the reaction H2* + F* → HF* + H* on Mo(110) precovered with 7.1 F per nm² (1.12 nm² cell) was studied in r2SCAN+rVV10//rev-vdW-DF2 (remark: the same calculation in rev-vdW-DF2 missed its lab check on clean surfaces' barriers; the layer rearranges into a higher form than its reference, and a lower one may exist), where its reaction barrier referenced to the separately adsorbed reactants equals 0.86 eV.
Within rev-vdW-DF2, the reaction CH$_3$C(CH)CC(CH)CH$_3$* + O* → CH$_3$C(C)CC(CH)CH$_3$* + OH* on the Ru(10-11) surface (remark: this method missed its lab check; close to its periodic image, so may depend on the cell's size) is found to have a reaction barrier referenced to the separately adsorbed reactants of 1.32 eV.